{"formula": "rhombohedral TaNS", "sg": "R-3m, No. 166", "xc": "HSE06+D3(BJ)", "calculated minimum direct band gap [eV]": 1.513}
{"formula": "HfSn3O8", "sg": "C222", "xc": "ωB97X", "calculated minimum direct band gap [eV]": 9.224}